DFT results

- gaseous RhOBr, name: bromooxorhodium: CCSD(T)//ωB97X-D3(BJ) (remark: not checked against measurements) vertical ionisation energy (VIE) 9.84 eV, electron affinity (adiabatic) 2.96 eV, VDE (anion) 3.22 eV
- amorphous Al₂O₃ with 7.2 OH groups/nm², surface Al atom (bonded to 4 O, and to C of the adsorbate; 1.6 Å below the adsorbate-free surface's top heavy atom) beside intact adsorbed MgCp2, 0.90 nm⁻² coverage: HSE06 ΔSCF on r²SCAN+rVV10 geometries (remark: its lab check passed, but had no case like this; one small patch, and a learned potential made the glass; the surface is metastable, as it has a lower form; partly dissociated, with a bond stretched by over 18%; a bond of the surface opens) ΔEB(Al 2p3/2) relative to the substrate line 0.11 eV
- O vacancy near the interface of amorphous HfO₂ on single-layer WS₂, 2.1 Å into the amorphous HfO2 from interface 1, total charge +1, reaction: H in the O vacancy → the vacancy + H on a nearby anion: HISS (remark: one path at one site in one model; not checked against measurements) forward activation energy 2.75 eV
- AlN (space group F-43m), shifted antiphase boundary on (110), after sliding sideways from the ideal structure: HSE06 on r²SCAN geometries (remark: not checked against measurements) fault energy per unit area 1113 mJ/m²
- SiH₃SiH₂ adsorbed on Mo(110) with an Cl precoverage of 8.9 nm⁻², surface cell area 1.12 nm²: RPBE//rev-vdW-DF2 (remark: the same calculation in rev-vdW-DF2 missed its lab check on clean surfaces; an adsorbed state may be short-lived) formation energy w.r.t. SiH₄(g) + H₂(g) 1.07 eV, weakening of adsorption relative to the clean surface (positive if weaker) 2.67 eV
- antipolar Pbca phase of HfO₂ with Mg substituted on 3.12% of the cation sites and 1.56% of the O sites vacant for charge compensation, cell and ions relaxed to zero stress, single Hf₃₁MgO₆₃ SQS cell: LDA (remark: not checked against measurements) energy difference from the polar Pca2_1 phase, E − E(Pca2_1) -15.2 meV per formula unit
- the gas-phase oxidative addition Ru(CH3)Cp(CO) + Si2H6 → Ru(SiH3)2(CH3)Cp(CO): ωB97X-D3(BJ) reaction entropy change ΔS at 298 K and a pressure of 1 bar -198.0 J/(mol K), zero-point vibrational energy contribution to the heat of reaction 18.3 kJ/mol
- monoclinic HfO₂ (space group No. 14), Ti interstitial: r²SCAN with HSE06 band edges (remark: a lower state may be missing; less sure for a partly filled d or f shell; the host's gap may be too narrow) ε(1+/2+) − Ev 3.98 eV, Ec − ε(1+/2+) 1.71 eV, ε(0/1+) − Ev 4.72 eV, donor ionization energy (0/1+) 0.97 eV, acceptor ionization energy (1-/0) 4.96 eV, Ec − ε(1-/0) 0.72 eV
- CH₃NH₂ adsorbed on the Rh(111) surface: optB88-vdW//rev-vdW-DF2 (remark: the same calculation in rev-vdW-DF2 missed its lab check) binding energy to the surface (negative if bound) -1.36 eV, formation energy taking CH₄(g), NH₃(g) and H₂(g) as reference states -0.33 eV
- threefold-coordinated Ga atom with one dangling bond and three N neighbours, near the interface between HfO₂ and GaN(0001), 0.7 Å into the GaN from interface 1, the Ga face, (0001), of GaN against HfO2, total charge 0, reaction: Ga• + H2 → Ga-H + H: r²SCAN+rVV10 (remark: one path at one site in one model; the released atom ends up bonded, not free; not checked against measurements) initial-state energy relative to the isolated neutral dangling bond and gas-phase H₂ 0.10 eV, ΔE_rxn (separated reactants → separated products) 1.09 eV
- SiH₂I₂ adsorbate on Ni-terminated δ-Ni₂Si(100) (lattice axes b < a < c): rev-vdW-DF2 (remark: an adsorbate has partly split; some starts fell apart, so it may be short-lived) adsorption zero-point energy difference, adsorbed minus free state -0.03 eV, sum of net atomic Bader charges over the adsorbate -0.06 e, change in work function due to adsorption of one adsorbate per 1.05 nm² -0.31 eV, highest harmonic wavenumber of the adsorbate 2121 cm-1
- GaN (space group No. 216), P substituting for N at an intrinsic stacking fault (ISF) on (111), q = 0: r2SCAN QTAIM charge of P in the site adjacent to the fault plane -1.11 e, distance between phosphorus and its closest atom, for P on the site nearest the fault plane 2.199 Å, Q_Bader(P), far from the fault -1.09 e, shortest bond length of P in the bulk-like region away from the fault 2.198 Å, relaxation volume at a bulk-like site far from the fault plane 14.4 Å^3
- reaction CpH* → (Cp)* + H* on Si-terminated TiSi(210) (axes b < c < a): RPBE//rev-vdW-DF2 (remark: the saddle is mainly another motion than the bond's breaking) apparent activation barrier, referenced to the gas-phase reactant 0.45 eV
- the gas-phase dissociative electron attachment e⁻ + ZnH(SMe) → Zn(SMe)⁻ + H: CCSD(T)//ωB97X-D3(BJ) (remark: not checked against measurements) thermochemical threshold Eth(0 K) 1.63 eV
- β-Si3N4(0001) with 6.0 NH2 and 6.0 NH per nm², band of the twist of CH2 bonded to C and N (3 modes per cell) at the reacting site after the step N-H* + Hf(NEtMe)4 → N-Hf(NEtMe)3* + HNEtMe, 1.5 nm² cell: rev-vdW-DF2 (remark: such values missed their lab check in r2SCAN+rVV10; the product may have lower forms) intensity-weighted average harmonic wavenumber 1277 cm-1
- amorphous indium gallium zinc oxide with an atomic ratio of In:Ga:Zn = 1:1:4, O atom (bonded to 1 In, 1 Ga and 1 Zn; 2.85 Å from the defect) at an O vacancy holding two H (charge 0; as two H on metals; the missing O was bonded to 1 In and 3 Zn; nearest metals Zn at 1.9 Å, Zn at 2.1 Å, Zn at 2.3 Å, In at 2.6 Å and Zn at 3.1 Å): r2SCAN (remark: not checked against measurements; a learned potential made the glass; with the core hole its sign may differ) O 1s binding energy shift without final-state effects, relative to the O average in the defect-free film 0.51 eV, O 1s BE shift (initial state only, same atom, defective minus pristine) 0.12 eV
- HexSH adsorbed on Si(100)-(2×1), with one OH and one H on each dimer, and every OH on the same side of the row, molecular adsorption, coverage 0.85 nm⁻²: r²SCAN+rVV10 shortest H-bond distance r(H···O), adsorbate S-H donor 2.18 Å
- decomposition of adsorbed Zn(C₂H₅)₂ to adsorbed Zn(C₂H₅) and adsorbed C₂H₅ on the Ir(111) surface: RPBE//rev-vdW-DF2 (remark: this method puts whole depositions too far uphill) energy of reaction with all species adsorbed separately -1.34 eV
- dissociation of adsorbed CH₃NH into adsorbed CH₃N and H on the Al/Ir-terminated IrAl(110) surface: r²SCAN+rVV10//rev-vdW-DF2 (remark: not checked against measurements) energy of reaction with all species adsorbed separately -0.37 eV
- amorphous indium gallium zinc oxide with an atomic ratio of In:Ga:Zn = 4:1:1, O atom (bonded to 2 In and 2 Ga; 3.00 Å from the defect) at an O vacancy holding one H (charge +1; as H on metal; the missing O was bonded to 2 In and 2 Ga; nearest metals Ga at 1.8 Å, Ga at 2.0 Å, In at 2.3 Å, In at 2.4 Å and Ga at 3.4 Å): HSE06 on r²SCAN geometries (remark: such values missed their lab check; a learned potential made the glass) ¹⁷O quadrupole coupling constant (C_Q) 1.47 MHz
- dehydrated a-SiO₂ surface carrying free OH groups (1.4 per nm²) alongside strained, exposed Si atoms, Cl atom (bonded to Si of the surface) of reacted Si2Cl6 (split into Cl5Si2 (on O) and Cl (on Si)), 0.69 nm⁻² coverage: PBEsol ΔSCF on r²SCAN+rVV10 geometries (remark: not checked against measurements; one small patch, and a learned potential made the glass; the surface is metastable, as it has a lower form; other products may be lower) Cl 2p3/2 core-level shift (CLS) from the line of Cl bound to Si in gas-phase Si₂Cl₆ -0.55 eV
- surface reaction SiI₂N(CH₃)₂(a) → SiIN(CH₃)₂(a) + I(a) on the Si termination of hexagonal MoSi₂(101̄1): r²SCAN+rVV10//rev-vdW-DF2 (remark: not checked against measurements; the surface itself rearranges) energy of reaction with all species adsorbed separately -1.05 eV
- CH* + O* → OH* + C* on the Ru(101̄5) surface: harmonic transition-state theory on RPBE//rev-vdW-DF2 log10 k_fwd (s⁻¹ per site, unit coverages) at 200 °C 0.5, log10 k_fwd (s⁻¹ per site, unit coverages) at 300 °C 2.7, log10 k_fwd (s⁻¹ per site, unit coverages) at 400 °C 4.2, log10(k_rev/s⁻¹) at 300 °C, per site at unit coverages 5.4
- gas-phase reaction HfCpCl3 + Si(CH3)(OSiH3)3 → Hf(CH3)CpCl2 + SiCl(OSiH3)3, second reactant: a molecular model of a methyl; surface modeled: a low-k organosilicate: ωB97M-V//ωB97X-D3(BJ) (remark: not checked against measurements) ΔHr(T = 298 K) 100.9 kJ/mol, reaction Gibbs free energy (T = 100 °C, p = 1 bar) 92.9 kJ/mol, reaction Gibbs free energy (T = 200 °C, p = 1 bar) 91.4 kJ/mol, reaction Gibbs free energy (T = 300 °C, p = 1 bar) 89.9 kJ/mol, reaction Gibbs free energy (T = 400 °C, p = 1 bar) 88.4 kJ/mol